crystal  symmetry  case  theory  remark  result
Rh3Mg2Ga  P4/mmm  -  MS1  -  theoretical bandgap energy 0.00 eV
La4RuIr  Cmmm  (100) surface, 14.1 Å film  HISS+SOC  -  density of states N(E) averaged over approximately EF ± 0.2 eV 0.429 states/eV per atom
CoMnTiGe  F-43m  -  GGA-PBEsol  without LO-TO splitting  highest Γ-point phonon frequency 284 cm^-1
NiCr2Te4  I41/amd  neutral Cr-on-Ni antisite, 28-atom cell, from the pure elements  r²SCAN  doubtful  defect formation energy -0.25 eV
YNi2Ga  P63/mmc  (11-20) surface, 10.2 Å film  MACE-MPA-0 (machine-learned potential)  -  γ_surf 1.39 J/m^2
Zn5S2SeTe2 (1 0 0) surface  I-4m2  6.1 Å thick film  r2SCAN+rVV10  -  electron affinity χ 3.59 eV
RuI3  P63/mcm  point defect Fe_Ru, 1 of 6 replaced  r2SCAN+rVV10  doubtful: the cells may be in different spin or electronic states, so their differences needn't come from the stated change  density of states N(E) averaged over approximately EF ± 0.4 eV 0.633 states/eV per atom
WMo3C4  Pmn21  -  HSE  -  density of states N(E) averaged over approximately EF ± 0.4 eV 0.150 states/eV per atom